DFT results

Crystal; System; Method; Remark; Oxygen-17 quadrupolar coupling C_Q [MHz]
low-density non-crystalline InGaZnO4 (mass density 5.24 g/cm³); "O atom (bonded to 1 In, 1 Ga and 1 Zn; 3.92 Å from the defect) at an O vacancy holding one H (charge +1; as H on metal; the missing O was bonded to 1 Ga and 2 Zn; nearest metals Ga at 1.6 Å, Zn at 2.0 Å, Zn at 2.1 Å, Zn at 3.4 Å and Ga at 3.6 Å)"; LAK on r²SCAN geometries; "such values missed their lab check; a learned potential made the glass"; 2.61